First-principles data

When BiCs2ITe2 (P-3m1) is calculated with r2SCAN+rVV10, the volume is 44.2 Å³ per atom.

When the Au4HfLu (111) surface (P4/mmm) is calculated with r2SCAN meta-GGA, the surface energy is 1.42 J/m².